Computed values

Formula, Symmetry, System, Theory, Remark, Result
AgAuO, P4/mmm, at p = 2.5 GPa, PET-OMAD-S (machine-learned potential), without LO-TO splitting, highest zone-center phonon 468 cm⁻¹
CaInGe, P-62m, -, PET-OMAD-S (machine-learned potential), -, elastic constant C44 20.43 GPa; Poisson's ratio (Hill average) 0.333; longitudinal speed of sound in a polycrystal 3.723 km/s; transverse speed of sound in a polycrystal 1.863 km/s; elastic Debye temperature 215.9 K
Ge3Si3N8, Pm, "biaxial ε∥ = -3%, (001) plane", DFT (PBE), -, longest distance from Si to its first shell of neighbours 1.761 Å; strain normal to the (001) plane 2.312 %
NbSnS4, -, two-dimensional crystal, DFT (PBE), -, mean distance to the nearest neighbour 2.516 Å; height between the outermost atoms 3.188 Å; lattice constant a 3.509 Å; lattice constant b 6.207 Å; mean distance from the Sn site to its 6 nearest neighbours 2.679 Å
CrGaS2Cl2, -, "two-dimensional crystal, keeping the CrGaS2Br2 lattice", HSE06 hybrid DFT, -, largest spin moment on one atom 2.995 μB
LaAl6, Pm-3m, -, DFT (PBEsol), doubtful: the cell is unstable against strain in DFT, elastic constant C11 92.22 GPa; elastic constant C12 12.85 GPa; elastic constant C44 -20.83 GPa
CdZn3O4, Cm, +2% biaxial strain in the (100) plane, MACE-MPA-0 (machine-learned potential), -, "energy relative to the unstrained cell 5.391 meV/atom; mean in-plane stress, positive in tension 3.157 GPa"
germanium-I, -, -, DFT-LDA, -, calculated band gap 0.29 eV